First-principles data

CdHg2Zn3Se3Te3 (#157) | PBE0 (remark: doubtful: it includes the strain energy of another functional's geometry) | enthalpy of mixing ΔH_mix from the P3m1 end members HgZnSeTe and CdZnSeTe 0.067 meV per atom